First-principles data

crystal & space group & theory & result \\
\hline
Mg2NbRh5B2 & P4/mbm, No. 127 & DFT-r2SCAN & absorptive part of the interband relative permittivity at 0.5 eV 59; absorptive part of the interband relative permittivity at 0.75 eV 38; absorptive part of the interband relative permittivity at 1 eV 29; absorptive part of the interband relative permittivity at 1.25 eV 23; absorptive part of the interband relative permittivity at 1.5 eV 20; absorptive part of the interband relative permittivity at 2 eV 19 \\
Y8PtAs3Se4 & R-3m, No. 166 & DFT-r2SCAN & shortest Y–Pt distance 2.82 Å; shortest Y–As distance 2.85 Å; shortest Y–Se distance 2.94 Å \\